DFT results

PbFCl-type gadolinium oxide chloride (100) surface, 3.9 Å film
functional: GGA-PBEsol
calculated E_gap: 3.15 eV